Simulation summary

Task: estimate the r2SCAN ΔSCF on r2SCAN+rVV10 geometries result for a surface Mo atom (bonded to H, O and 10 Mo; 1.2 Å below the adsorbate-free surface's top heavy atom) beside reacted imidazole (split into C3H3N2 (on Mo) and H (on Mo)) on Mo(110), with half a layer of O in threefold hollows (2×1) (coverage 0.89 per nm²) (remark: its lab check passed, but had no case like this; other products may be lower).
Answer: Fermi-referenced Mo 3d5/2 XPS binding energy calibrated to a single measured peak 228.07 eV, Mo 3d5/2 chemical shift referenced to the substrate's own Mo 3d5/2 line 0.17 eV, Mo 3d5/2 CLS in the initial-state approximation, relative to the substrate peak 0.26 eV and final-state term of ΔE_B(Mo 3d5/2) relative to the substrate peak -0.09 eV